Calculated properties

amorphous SiO2 with a surface OH density of 4.1 nm⁻², loss peak (mostly the O-H stretch of OH bonded to Si) in the infrared difference spectrum (after less before, reacting groups only, field normal to the surface, 20 cm-1 line width) of the step O-H* + SiMe3Cl → O-SiMe3* + HCl, 1.5 nm² supercell by r²SCAN+rVV10 (remark: such values missed their lab check in r2SCAN+rVV10; one small patch, and a learned potential made the glass; the product may have lower forms) → band position (harmonic approximation) 3849 cm^-1
bare germanium (001) surface with a 2×1 reconstruction, band of the scissor of AsH2 bonded to Ge (one mode per cell) at the reacting site after the step AsH3(g) → AsH2* + H* (at the two atoms of one dimer (bare Ge and bare Ge)), 2.6 nm² supercell by PBEsol (remark: the product may have lower forms) → band position (harmonic approximation) 930 cm^-1
amorphous InGaZnO4 with a surface OH density of 6.9 nm⁻², gain peak (mostly the Si-H stretch of SiH2 bonded to two O; the lower in wavenumber of 2 such) in the infrared difference spectrum (after less before, reacting groups only, field normal to the surface, 20 cm-1 line width) of the step O-H* + O-SiH3* → (O)2SiH2* + H2 (earlier: SiH3(NiPr2) binds at O-H and loses NiPr2 as HNiPr2), 1.2 nm² supercell by r²SCAN+rVV10 (remark: such values missed their lab check in r2SCAN+rVV10; one small patch, and a learned potential made the glass; the product may have lower forms) → band position (harmonic approximation) 2111 cm^-1
hydroxylated monoclinic HfO2(-111) with terminal and bridging OH densities of 2.3 and 2.3 nm⁻² respectively, band of the bend of OH bonded to Hf (one mode per cell) at the reacting site before the step O-H* + O-MoO2Cl* → (O)2MoO2* + HCl (earlier: MoO2Cl2 binds at O-H and loses Cl as HCl), 1.3 nm² supercell by rev-vdW-DF2 (remark: such values missed their lab check in r2SCAN+rVV10; other bonds also changed, which the equation doesn't show) → band position (harmonic approximation) 671 cm^-1
clean Ir(111), band of the antisymmetric C-H stretch of CH2 bonded to C and Zn (mixed with the antisymmetric C-H stretch of CH3 bonded to C; one mode per cell) at the reacting site after the step ZnEt2 → ZnEt* + Et*, 1.0 nm² supercell by r²SCAN+rVV10 (remark: such values missed their lab check in r2SCAN+rVV10; noisy force constants; the product may have lower forms) → band position (harmonic approximation) 3078 cm^-1, anharmonic wavenumber estimated from a Morse potential 2946 cm^-1, vibrational wavenumber in the harmonic approximation with hydrogen exchanged for deuterium 2279 cm^-1
NH2/NH-terminated β-Si3N4(0001) (6.0 NH2 nm⁻², 6.0 NH nm⁻²), loss peak (mostly the scissor of NH2 bonded to Si) in the infrared difference spectrum (after less before, reacting groups only, field normal to the surface, 20 cm-1 line width) of the step N-H* + SiCl4 → N-SiCl3* + HCl, 1.5 nm² supercell by r²SCAN+rVV10 (remark: such values missed their lab check in r2SCAN+rVV10; the product may have lower forms) → band position (harmonic approximation) 1528 cm^-1
hydroxylated α-Al2O3(1-102), with 4.1 terminal OH and 4.1 bridging OH per nm², band of the bend of OH bonded to three Al (the 3rd highest in wavenumber of 4 such; one mode per cell) at the reacting site after the step O-H* + HfCl4 → O-HfCl3* + HCl, 1.2 nm² cell by r²SCAN+rVV10 (remark: such values missed their lab check in r2SCAN+rVV10; the product may have lower forms) → band position (harmonic approximation) 945 cm^-1, vibrational wavenumber in the harmonic approximation with hydrogen exchanged for deuterium 727 cm^-1
A-type La2O3, vacancy-Al pair (V_O–Al_La), charge +1, at a 6-fold site of O, C1 but nearly Cs symmetry, local vibrational mode: the 4th highest of 4, mainly a stretch of O-Al by r2SCAN (remark: its lab check passed, but had no case like this) → harmonic wavenumber ν̃ 608 cm^-1
wurtzite GaN in P63mc, F on N's site next to Li on Ga's site, charge 0, Cs symmetry, local vibrational mode: the 2nd highest of 6, mostly of atoms other than the defect's Li and F by HSE06 at r²SCAN's lattice (remark: may lie within the host's longitudinal optical band) → harmonic mode frequency ω (72-site supercell, Brillouin zone sampled at one point) 764 cm^-1
H-covered In0.5Ga0.5P(001)-2×2, band of the antisymmetric C-H stretch of CH3 bonded to Zn (2 modes per cell) at the reacting site after the step Zn(CH3)2(g) + H* → ZnCH3* + CH4(g) (at a surface P atom; with one H on each dimer), 1.3 nm² cell by PBEsol (remark: the product may have lower forms) → mean harmonic wavenumber weighted by IR intensity 3056 cm^-1
OH–Si(111) with one OH on every atop site, band of the Si-O stretch of OH bonded to Si (4 modes per cell) at the reacting site after the step O-H* + MoO2Cl2 → O-MoO2Cl* + HCl, 1.2 nm² supercell by PBEsol (remark: an idealized termination; the product may have lower forms) → mean harmonic wavenumber weighted by IR intensity 808 cm^-1
4H-SiC, C-Sc pair (C_i–Sc_Si), 4H polytype, charge 0, Cs symmetry, local vibrational mode: the only one, mainly a stretch of C-C by r2SCAN → harmonic wavenumber ν̃ 1674 cm^-1, ω_harm (¹²C → ¹³C at the defect's C) 1639 cm^-1, harmonic frequency with one ¹²C atom 1.30 Å from the defect's C replaced by ¹³C 1645 cm^-1
Ru(0001) surface with a (2×2) overlayer of O in hcp hollows at 0.25 ML coverage, band of the skeletal bend at N bonded to two C and Ti (mixed with the skeletal bend at Ti bonded to three N, two O and three Ru; 2 modes per cell) at the reacting site after the step Ti(NMe2)4 → Ti(NMe2)3* + NMe2*, 1.0 nm² supercell by PBEsol (remark: such values missed their lab check in r2SCAN+rVV10; the product may have lower forms) → mean harmonic wavenumber weighted by IR intensity 346 cm^-1
zinc-blende GaAs in F-43m, H-Te pair (H_i–Te_As), charge 0, C3v symmetry, local vibrational mode: the 2nd highest of 2, a bend or wag of H across its bond to Ga, 2-fold degenerate by r2SCAN → harmonic wavenumber ν̃ 747 cm^-1, harmonic mode frequency ω (64-site supercell, Brillouin zone sampled at one point) 762 cm^-1, harmonic vibrational frequency of the deuterated defect (H → D) 531 cm^-1
rhombohedral LaAlO3 in R-3c, Sr-N pair (Sr_La–N_O), charge +2, C1 symmetry, local vibrational mode: the highest of 3 found about its light atoms by PBEsol at r²SCAN's lattice (remark: its lab check passed, but had no case like this) → harmonic wavenumber ν̃ 899 cm^-1